First-principles data

PBE run on B2 CoBe, NM calculation finished: shear modulus = 121 GPa, Young's modulus = 302 GPa
r2SCAN run on HfOs2IrB (space group P4/mmm) finished: formation energy = -0.5 eV/atom